formula; space group; theory; result
CsUSe2; R-3m; r²SCAN+rVV10; "R at λ = 450 nm 19 %; R at λ = 550 nm 14 %; R at λ = 633 nm 12 %; R at λ = 650 nm 11 %"
monoclinic Ti2GaKO6; C2/c, No. 15; r2SCAN meta-GGA; "average atomic basin volume of potassium from Bader analysis 19.4 Å3; average atomic basin volume of gallium from Bader analysis 9.2 Å3; average atomic basin volume of titanium from Bader analysis 7.9 Å3; average atomic basin volume of oxygen from Bader analysis 17.3 Å3"
tetragonal IrNi3Y2As4; P-4m2, No. 115; r2SCAN meta-GGA; "zz component of the Y electric-field-gradient tensor in its principal axis system 1.32 ×10²¹ V/m²; quadrupole asymmetry parameter for yttrium 0.83"
orthorhombic Zn3Zr5; Cmmm, No. 65; r2SCAN meta-GGA; "number of electrons in occupied 4d states per Zr atom 3.4; DOS-weighted average of E − EF over occupied Zr 4d states -1.42 eV; number of electrons in occupied 3d states per Zn atom 9.9; DOS-weighted average of E − EF over occupied Zn 3d states -7.08 eV"
TiCoAl5; P4/mmm; r2SCAN meta-GGA; volume per atom 15.1 Å³ per atom
cubic NiNa6F8; Fm-3m, No. 225; HSE06 hybrid DFT; calculated VBM–CBM gap 6.52 eV
rhombohedral NaKI2; R-3m, No. 166; r²SCAN+rVV10; "average K Bader charge 0.82 e; average Na Bader charge 0.87 e; average I Bader charge -0.85 e"
rhombohedral TmPm3Li4Te8; R-3m, No. 166; r²SCAN+rVV10; "electron DOS mass mde 0.62 m_e; CB effective density of states at 300 K 1.2e+19 per cm³; energy separation between the two lowest conduction bands 0.03 eV; mh* 0.54 m_e; m*_DOS,h 1.2 m_e; effective density of states in the valence band at 300 K 3.3e+19 per cm³"